DFT results

Ti2Mn2Ir2GaGe (space group P-4m2)
functional: DFT (r2SCAN)
electron occupation of the 4s subshell per gallium atom: 1.2
centroid of the occupied Ga 4s PDOS (EF = 0): -8.09 eV
electron occupation of the 4p subshell per gallium atom: 2.8
centroid of the occupied Ga 4p PDOS (EF = 0): -4.01 eV
electron occupation of the 4s subshell per germanium atom: 1.4
centroid of the occupied Ge 4s PDOS (EF = 0): -10.37 eV

Mn5In3O12 (space group P1)
functional: r2SCAN+U
electron occupation of the 2p subshell per oxygen atom: 5.0
centroid of the occupied O 2p PDOS (EF = 0): -4.28 eV